Zr2AlSb3 in P-4m2, No. 115 by GGA-PBEsol -> ΔEf -0.64 eV per atom
CaZnPH in R-3m, No. 166 by r²SCAN -> ΔEf -0.84 eV per atom